Computed values

Mo4Ru6CoNi (space group Cm), +0.75% uniaxial strain along [001]; r²SCAN; longest Ru–X distance (X = first-shell neighbor): 2.744 Å; mean lateral strain ε$_{lat}$: -0.237 %
orthorhombic IrRu$_{5}$ (space group Cmmm), under 6 GPa pressure; r²SCAN; longest Ru–X distance (X = first-shell neighbor): 2.679 Å; ΔV/V$_{0}$: -1.669 %
orthorhombic Nb$_{3}$Mo$_{2}$Ru (space group Cmmm); r²SCAN; longest Ru–X distance (X = first-shell neighbor): 2.784 Å
Ta4MoRuC2N4 (space group Cm), +1% biaxial strain in the (001) plane; r²SCAN; longest Ru–X distance (X = first-shell neighbor): 2.559 Å; ε$_{zz}$ (z normal to the (001) plane): -0.822 %
monoclinic RuPd$_{2}$NiSi$_{4}$ (space group Pm), +1% [010] uniaxial strain; r²SCAN; longest Ru–X distance (X = first-shell neighbor): 2.508 Å; mean lateral strain ε$_{lat}$: -0.308 %
orthorhombic Ta$_{6}$CrOsRu$_{4}$ (space group Immm), under 6 GPa pressure; r²SCAN; longest Ru–X distance (X = first-shell neighbor): 3.184 Å; ΔV/V$_{0}$: -2.106 %
orthorhombic Ag$_{3}$CuRu$_{2}$ (space group Amm2), (001) plane strained biaxially by -0.75%; r²SCAN; longest Ru–X distance (X = first-shell neighbor): 2.973 Å; ε$_{zz}$ (z normal to the (001) plane): 0.731 %
orthorhombic Ti$_{5}$Ru$_{6}$ (space group Immm), (100) plane strained biaxially by -1%; r²SCAN; longest Ru–X distance (X = first-shell neighbor): 3.035 Å; ε$_{zz}$ (z normal to the (100) plane): 0.987 %
TiWRu3Co2Ni (space group I212121), at 8 GPa; r²SCAN; longest Ru–X distance (X = first-shell neighbor): 2.662 Å; ΔV/V$_{0}$: -2.690 %
triclinic C$_{13}$H$_{16}$Ru (space group P$\bar{1}$), under 4 GPa pressure; r2SCAN+D3(BJ); longest Ru–X distance (X = first-shell neighbor): 2.235 Å; ΔV/V$_{0}$: -15.25 %
Ru3Ga2B2 (space group Cmmm), +2.4% uniaxial strain along [001]; r²SCAN; longest Ru–X distance (X = first-shell neighbor): 2.554 Å; mean lateral strain ε$_{lat}$: -0.832 %
monoclinic Mo$_{2}$WRu$_{4}$Co (space group C2/m), under 10 GPa pressure; r²SCAN; longest Ru–X distance (X = first-shell neighbor): 2.692 Å; ΔV/V$_{0}$: -3.004 %
orthorhombic WRu$_{3}$ (space group Imm2), -3% [001] uniaxial strain; r²SCAN; longest Ru–X distance (X = first-shell neighbor): 2.779 Å; mean lateral strain ε$_{lat}$: 0.873 %
monoclinic LiLa$_{2}$RuO$_{6}$ (space group P2$_{1}$/c), +1% [100] uniaxial strain; r²SCAN; longest Ru–X distance (X = first-shell neighbor): 1.961 Å; mean lateral strain ε$_{lat}$: -0.344 %
RuCo2Ni (space group Cm), at 8 GPa; GGA-PBEsol; longest Ru–X distance (X = first-shell neighbor): 2.517 Å; ΔV/V$_{0}$: -3.081 %
Ru4Cu (space group Immm), -2.4% biaxial strain in the (001) plane; r²SCAN; longest Ru–X distance (X = first-shell neighbor): 2.760 Å; ε$_{zz}$ (z normal to the (001) plane): 1.989 %
RuGe (space group C2/m), -2% uniaxial strain along [001]; GGA-PBEsol; longest Ru–X distance (X = first-shell neighbor): 2.896 Å
monoclinic CrRu$_{2}$ (space group C2/m), (001) plane strained biaxially by +1.2%; r²SCAN; longest Ru–X distance (X = first-shell neighbor): 2.727 Å; ε$_{zz}$ (z normal to the (001) plane): -0.952 %
orthorhombic Ir$_{3}$RuO$_{8}$ (space group Immm); r²SCAN; longest Ru–X distance (X = first-shell neighbor): 1.986 Å
TiSi2-type RuAl$_{2}$, (001) plane strained biaxially by +2%; r²SCAN; longest Ru–X distance (X = first-shell neighbor): 2.781 Å; ε$_{zz}$ (z normal to the (001) plane): -0.960 %
Ru4Cu3Al3 (space group Cm), -0.8% biaxial strain in the (001) plane; r²SCAN; longest Ru–X distance (X = first-shell neighbor): 2.867 Å; ε$_{zz}$ (z normal to the (001) plane): 1.063 %
W4Ru2CoCu (space group Amm2), -1% uniaxial strain along [001]; r²SCAN; longest Ru–X distance (X = first-shell neighbor): 2.757 Å; mean lateral strain ε$_{lat}$: 0.313 %
Ca2RuCoSn4 (space group Amm2), +0.5% biaxial strain in the (001) plane; r²SCAN; longest Ru–X distance (X = first-shell neighbor): 3.253 Å; ε$_{zz}$ (z normal to the (001) plane): -0.359 %
orthorhombic Ti$_{4}$Mn$_{3}$Ru (space group Pmmm); GGA-PBEsol; longest Ru–X distance (X = first-shell neighbor): 2.615 Å